Calculated properties

With SOGGA, we obtain for Cs2K3NaI6 in Cm (remark: doubtful: it includes the strain energy of another functional's geometry) an energy of mixing from CsK2I3 and CsNa2I3 in the P-3m1 structure of 5.033 meV/atom.